Simulation summary

- monoclinic Hg₂OS [Cm, monoclinic]: HISS calculated bandgap energy 0.21 eV
- bismuthinite (bismuth trisulfide) [Pnma, orthorhombic], strained +2.4% in shear between [010] and [100]: optB86b-vdW calculated bandgap energy 1.40 eV [experiment: unstrained Bi2S3 (orthorhombic, Pnma): band gap 1.3 eV]
- cubic Rh₆SbSn [Fm3̄m, cubic]: PET-OMat-S (machine-learned potential) Hill-averaged shear modulus GH 87.96 GPa, E_VRH 228.9 GPa, c11 275.1 GPa, c12 150.0 GPa, c44 110.5 GPa, Hill-averaged Poisson ratio 0.301
- AuIn2 [Fm-3m], -1.6% uniaxial strain along [111]: r2SCAN lattice constant a 6.566 angstrom, calculated density 10.01 g cm⁻³, average nearest-neighbor distance 2.825 angstrom, minimum first-shell distance around Au 2.825 angstrom, largest Au–ligand distance in the first coordination shell 2.849 angstrom, avg. transverse strain εT 0.573 % [experiment: unstrained AuIn2 (Fm-3m): density 10.3 g/cm³; unstrained AuIn2 (fluorite, Fm-3m): a = 6.502 Å]
- monoclinic C₂H₆Zn [P2₁/c, monoclinic], under 1.5 GPa pressure: PET-OMat-S+D3(BJ) (machine-learned potential) (remark: without LO-TO splitting) highest phonon wavenumber at q = 0 (without LO–TO splitting) 3078 cm-1
- hexagonal Al₃Ir₂PdZr₃ [P6̄2m, hexagonal]: BLYP average volume per atom 18.3 Å³/atom
- cubic HfRh₂Zn [Fm3̄m, cubic]: r2SCAN average volume per atom 15.1 Å³/atom
- tetragonal HfNi₂Pt [P4/mmm, tetragonal]: RPA@r2SCAN enthalpy of formation -0.74 eV/atom
- rhombohedral Au₂In₄Ni [R3̄m, rhombohedral]: PET-OMat-S (machine-learned potential) lowest q = 0 optical phonon frequency ν_opt (minus sign if imaginary) 48.45 cm-1
- TaPd2Al [P4/mmm], -1% biaxial strain in the (001) plane: r2SCAN density of electronic states g(E) within roughly 0.2 eV on either side of the Fermi level 0.592 states/eV per atom, Fermi-surface average of vF 5.345 10⁵ m/s, elastic strain energy 2.208 meV per atom, average in-plane stress (σxx + σyy)/2 (tensile > 0) -2.242 GPa
- Sc2RuCo [P4/mmm]: LDA average volume per atom 14.7 Å³/atom
- tetragonal AgAlGeO₄ [I4̄, tetragonal]: MACE-MPA-0 (machine-learned potential) lowest q = 0 optical phonon frequency ν_opt (minus sign if imaginary) 58.25 cm-1
- trigonal BaCu₂MgP₂ [P3̄m1, trigonal], (112̄0)-plane biaxial strain: -1%: optB86b-vdW density of electronic states g(E) within roughly 0.2 eV on either side of the Fermi level 0.107 states/eV per atom
- Mo2RhIr [Pmmm]: PET-OMAD-S (machine-learned potential) (remark: without LO-TO splitting) highest phonon wavenumber at q = 0 (without LO–TO splitting) 218 cm-1
- hexagonal Cu₃Pt₂Sr [P6/mmm, hexagonal], using the SrPt₂Au₃ cell parameters: r2SCAN lowest q = 0 optical phonon frequency ν_opt (minus sign if imaginary) 31.36 cm-1
- orthorhombic IrNiTa [Imm2, orthorhombic]: SevenNet-0 (machine-learned potential) (remark: doubtful: it relaxed to a cell whose proportions differ from the given one's by over 8%) average volume per atom 14.3 Å³/atom